RPBE predicts that interstitial C in Fe (space group Im-3m) (ferromagnetic, most stable site, C next to 6 Fe) has a nearest C–Fe separation of 1.78 Å and a separation of the carbon atom from the closest ideal C-neighboring iron lattice site of 1.43 Å.